According to B3LYP-D4/C-PCM with 12 explicit outer waters, aqueous [Cu(C7H5O3)(OH)]⁻ (linear, singlet, ligand bound by 1 carboxyl O, protonated at phenolic O; ligand, in any protonation state: salicylate) has an average distance from copper to the coordinated carboxyl oxygen of 1.889 Å, an average Cu–O(hydroxide) bond length of 1.855 Å, a number of hydrogen bonds accepted from the solute by outer-shell water molecules of 0.00 and a no. of H-bonds accepted from outer H₂O of 5.